Calculated properties

Q: What does PBE give for V_{O}⁰ in CuO (P4₂/mmc) (32-atom host supercell, Cu-rich regime)?
A: The defect formation enthalpy ΔH_f is 0.7 eV.

Task: estimate the HSE06 result for the (010) surface of Al4PAs2Sb (Cm) (10.2 Å film).
Answer: ionization potential 5.7 eV